Calculated properties

1. PtSeTe (11-20) in P3m1, No. 156, 9.8 Å film: PBEsol density of states within about 0.2 eV of the Fermi energy 0.292 states/eV per atom
2. Mn2Fe2Co (1 0 0) in C2/m, No. 12, 5.7 Å film: RPBE density of states within about 0.2 eV of the Fermi energy 1.231 states/eV per atom, spin polarisation of the electronic states near the Fermi level -0.62 %, highest spin magnetic moment among all atomic sites 3.422 μB
3. Zr3C2N (10-10) in P6322, No. 182, 9.7 Å film: PBEsol density of states within about 0.2 eV of the Fermi energy 0.437 states/eV per atom
4. TaTiC2 in P4/mmm: LDA (VWN) density of states within about 0.2 eV of the Fermi energy 0.299 states/eV per atom, mean Fermi velocity ⟨v_F⟩ 6.879 10⁵ m/s